Simulation summary

Task: estimate the r²SCAN with HSE06's shift result for melt-quenched amorphous aluminum lanthanum hafnium oxynitride (Al0.46La0.3Hf0.24O0.986N0.423) (remark: a learned potential made the glass).
Answer: computed Tauc gap 3.890 eV and real part of the refractive index at 633 nm 2.088

Task: estimate the r²SCAN with HSE06's shift result for melt-quenched amorphous Ge0.49S0.21Te0.21Sb0.09 (remark: a learned potential made the glass; this method failed a lab check: Tauc gap, between like materials).
Answer: computed Tauc gap 0.475 eV

Q: What does r²SCAN with HSE06's shift give for melt-quenched amorphous Zr0.83Ga0.17O1.92 (remark: a learned potential made the glass)?
A: The computed Tauc gap is 5.131 eV and the real part of the refractive index at 633 nm is 2.157.

Q: What does r²SCAN with HSE06's shift give for amorphous As43Se57 (remark: a learned potential made the glass; this method failed a lab check: Tauc gap, between like materials)?
A: The computed Tauc gap is 1.544 eV.

Q: What does r²SCAN with HSE06's shift give for melt-quenched amorphous Se0.43Ge0.28Te0.24Sb0.05 (remark: a learned potential made the glass; this method failed a lab check: Tauc gap, between like materials)?
A: The computed Tauc gap is 1.047 eV.

Task: estimate the r²SCAN with HSE06's shift result for melt-quenched amorphous Ti0.7Al0.3O1.85 (remark: a learned potential made the glass).
Answer: computed Tauc gap 4.093 eV and real part of the refractive index at 633 nm 2.208

Task: estimate the r²SCAN with HSE06's shift result for amorphous As24S76 (remark: a learned potential made the glass; this method failed a lab check: Tauc gap, between like materials).
Answer: computed Tauc gap 2.224 eV

Q: What does r²SCAN with HSE06's shift give for amorphous Si57Ge20Y13B10 oxide (remark: a learned potential made the glass)?
A: The computed Tauc gap is 6.129 eV and the real part of the refractive index at 633 nm is 1.576.

Task: estimate the r²SCAN with HSE06's shift result for melt-quenched amorphous Sb0.57Se0.3Ge0.13 (remark: a learned potential made the glass; this method failed a lab check: Tauc gap, between like materials).
Answer: computed Tauc gap 0.351 eV

Q: What does r²SCAN with HSE06's shift give for amorphous Si68Li21Y11 oxide (remark: a learned potential made the glass)?
A: The computed Tauc gap is 6.783 eV and the real part of the refractive index at 633 nm is 1.566.

Q: What does r²SCAN with HSE06's shift give for melt-quenched amorphous Al0.81Hf0.19O1.59 (remark: a learned potential made the glass)?
A: The computed Tauc gap is 5.869 eV and the real part of the refractive index at 633 nm is 1.769.

Q: What does r²SCAN with HSE06's shift give for melt-quenched amorphous Si0.68Mg0.32O1.68 (remark: a learned potential made the glass)?
A: The computed Tauc gap is 6.148 eV and the real part of the refractive index at 633 nm is 1.540.

Task: estimate the r²SCAN with HSE06's shift result for melt-quenched amorphous Zr0.93Lu0.07O1.96 (remark: a learned potential made the glass).
Answer: computed Tauc gap 5.044 eV and real part of the refractive index at 633 nm 2.214

Task: estimate the r²SCAN with HSE06's shift result for amorphous Hf94Nb6 oxide (remark: a learned potential made the glass).
Answer: computed Tauc gap 4.768 eV and real part of the refractive index at 633 nm 2.115

Q: What does r²SCAN with HSE06's shift give for melt-quenched amorphous Hf0.55Ta0.38Si0.07O2.19 (remark: a learned potential made the glass)?
A: The computed Tauc gap is 4.954 eV and the real part of the refractive index at 633 nm is 2.055.

Task: estimate the r²SCAN with HSE06's shift result for melt-quenched amorphous Bi0.64Ba0.36O1.32 (remark: a learned potential made the glass).
Answer: computed Tauc gap 2.953 eV and real part of the refractive index at 633 nm 2.173

Q: What does r²SCAN with HSE06's shift give for melt-quenched amorphous hafnium strontium oxynitride (Hf0.76Sr0.24O1.369N0.261) (remark: a learned potential made the glass)?
A: The computed Tauc gap is 4.064 eV and the real part of the refractive index at 633 nm is 2.115.

Task: estimate the r²SCAN with HSE06's shift result for amorphous B55Zr21Si18Al6 oxynitride with 39% N (remark: a learned potential made the glass).
Answer: computed Tauc gap 3.814 eV and real part of the refractive index at 633 nm 1.889

Q: What does r²SCAN with HSE06's shift give for melt-quenched amorphous Ta0.64Al0.36O2.14 (remark: a learned potential made the glass)?
A: The computed Tauc gap is 4.861 eV and the real part of the refractive index at 633 nm is 1.973.

Q: What does r²SCAN with HSE06's shift give for melt-quenched amorphous aluminum silicon oxynitride (Al0.73Si0.27O1.071N0.376) (remark: a learned potential made the glass)?
A: The computed Tauc gap is 5.151 eV and the real part of the refractive index at 633 nm is 1.758.

Q: What does r²SCAN with HSE06's shift give for melt-quenched amorphous Al0.43Zr0.29Hf0.28O1.78 (remark: a learned potential made the glass)?
A: The computed Tauc gap is 5.467 eV and the real part of the refractive index at 633 nm is 1.954.

Task: estimate the r²SCAN with HSE06's shift result for melt-quenched amorphous B0.43Al0.27Si0.23P0.07O1.69 (remark: a learned potential made the glass).
Answer: computed Tauc gap 7.424 eV and real part of the refractive index at 633 nm 1.483

Task: estimate the r²SCAN with HSE06's shift result for amorphous Si82Al18 oxynitride with 68% N (remark: a learned potential made the glass).
Answer: computed Tauc gap 4.918 eV and real part of the refractive index at 633 nm 1.892

Task: estimate the r²SCAN with HSE06's shift result for a-(HfO$_{2}$)$_{0.584}$(SiO$_{2}$)$_{0.292}$(La$_{2}$O$_{3}$)$_{0.124}$ (remark: a learned potential made the glass).
Answer: computed Tauc gap 5.790 eV and real part of the refractive index at 633 nm 1.935

Q: What does r²SCAN with HSE06's shift give for melt-quenched amorphous Te0.51Ge0.49 (remark: a learned potential made the glass; this method failed a lab check: Tauc gap, between like materials)?
A: The computed Tauc gap is 0.346 eV.

Task: estimate the r²SCAN with HSE06's shift result for melt-quenched amorphous Ta0.59Nb0.41Ox (remark: a learned potential made the glass).
Answer: computed Tauc gap 4.339 eV and real part of the refractive index at 633 nm 2.114

Q: What does r²SCAN with HSE06's shift give for melt-quenched amorphous silicon boron oxynitride (Si0.85B0.15O1.757N0.112) (remark: a learned potential made the glass)?
A: The computed Tauc gap is 7.227 eV and the real part of the refractive index at 633 nm is 1.489.

Q: What does r²SCAN with HSE06's shift give for melt-quenched amorphous Al0.47Si0.33Sr0.2O1.56 (remark: a learned potential made the glass)?
A: The computed Tauc gap is 6.037 eV and the real part of the refractive index at 633 nm is 1.596.

Task: estimate the r²SCAN with HSE06's shift result for amorphous Ge36Se32Te32 (remark: a learned potential made the glass; this method failed a lab check: Tauc gap, between like materials).
Answer: computed Tauc gap 0.845 eV

Q: What does r²SCAN with HSE06's shift give for melt-quenched amorphous Al0.61Nb0.39O1.89 (remark: a learned potential made the glass)?
A: The computed Tauc gap is 4.261 eV and the real part of the refractive index at 633 nm is 1.932.

Task: estimate the r²SCAN with HSE06's shift result for melt-quenched amorphous Si0.55Al0.45O1.78 (remark: a learned potential made the glass).
Answer: computed Tauc gap 6.378 eV and real part of the refractive index at 633 nm 1.546

Task: estimate the r²SCAN with HSE06's shift result for melt-quenched amorphous HfO₂–SiO₂–Al₂O₃ (59.9 mol% HfO₂, 27.1 mol% SiO₂, 13 mol% Al₂O₃) (remark: a learned potential made the glass).
Answer: computed Tauc gap 5.851 eV and real part of the refractive index at 633 nm 1.860